Computed values

## the aqueous reaction HF + GeH(OH)2(SiH3) → GeHF(OH)2 + SiH4, undissociated molecules at 1 mol/L in pure water, no explicit solvent
LC-ωPBE-D3(BJ)/SMD//B3LYP-D4 results
remark: checked against only a few measurements; the continuum hydrates HF too weakly
Gibbs free energy change for the reaction at 25 °C: -62.8 kJ/mol